FeNiRhGa (F-43m); r²SCAN; cell volume per atom: 12.7 Å3/atom
NbVGaC (P-6m2); r²SCAN; free-carrier plasma frequency: 3.25 eV; root-mean-square Fermi velocity: 3.41 ×10⁵ m/s; ρλ: 18.5 ×10⁻¹⁶ Ω m²; plasma frequency along the direction where it is lowest: 1.67 eV; maximum plasma frequency: 3.80 eV; best-axis ρλ: 14.0 ×10⁻¹⁶ Ω m²